Experimentally, unstrained V2O5 (Pmmn) has a static permittivity of 13.84.
Task: estimate the r²SCAN+D3(BJ) result for α-V2O5 (Pmmn) (-1.5% biaxial strain in the (100) plane).
Answer: static k value 18.8

Task: estimate the r²SCAN result for Sr3CuAg2As3 (R32) (biaxially strained by -1% in the (10-10) plane).
Answer: lowest optical-branch frequency at the BZ center (negative for an imaginary mode) 69.86 cm-1

Task: estimate the WC result for Cu3InSb (P-6m2).
Answer: V/N 17.2 Å3/atom

Q: What does revTPSS give for MgCdS2 (R3m) (+1% uniaxial strain along [0001], other dimensions held)?
A: The strain energy is 0.587 meV/atom and the longitudinal stress in uniaxial tension (+) or compression (−) is 0.899 GPa.